Computed values

compound & symmetry & case & functional & remark & formation enthalpy [eV] \\
\hline
AlLiLu4Se8 & F-43m & neutral Se vacancy defect (next to 1 Al), 28-atom cell, from the pure elements & PBEsol & - & 3.57 \\
ordered Zr0.5Ti0.5O2 & I-4m2 & neutral Zr vacancy defect, under -1% of biaxial strain in the (001) plane, 30-atom cell, from the pure elements & PBEsol & - & 16.37 \\
CsCl-type cesium bromide & - & neutral Cs vacancy defect, 32-atom cell, Br-rich & PBE & doubtful: it includes the strain energy of another functional's geometry & 0.30 \\
MoNbS8W2 & P3m1 & neutral S vacancy defect (site 8 of 8), 36-atom cell, from the pure elements & LDA & doubtful: it includes the strain energy of another functional's geometry & 3.70 \\
RuCuAl4 & R-3m & neutral H interstitial, 24-atom cell, from the pure elements & LDA & doubtful: it includes the strain energy of another functional's geometry & -0.42 \\
Si2CGe & P3m1 & neutral Ge-on-C antisite (site 2 of 2), 32-atom cell, from the pure elements & LDA & doubtful: it includes the strain energy of another functional's geometry & -0.36 \\
Al5Ni2 & P63/mmc & neutral Al vacancy defect (next to 6 Al and 6 Ni), 28-atom cell, Ni-rich & SevenNet-l3i5 (machine-learned potential) & - & -0.25 \\
ordered Al0.75In0.25Sb0.5As0.5 & Pmm2 & neutral In-on-As antisite defect (next to 2 Al and 2 In), 32-atom cell, from the pure elements & PBEsol & - & 2.14 \\
PdPt3Si4 & Pm & neutral Pd vacancy defect, 32-atom cell, from the pure elements & PBEsol & - & 1.79 \\
Ge2BiSbS5 & R3m & neutral Li interstitial, 36-atom cell, from the pure elements & rev-vdW-DF2 & - & -1.88 \\
Al3As5Ga3Sb & P3m1 & neutral Al vacancy defect (site 2 of 3), 36-atom cell, from the pure elements & PET-OMat-S (machine-learned potential) & - & 3.45 \\
Mg3S2Se & I-4m2 & neutral O interstitial, 30-atom cell, from the pure elements & LDA & doubtful: it includes the strain energy of another functional's geometry & -0.96 \\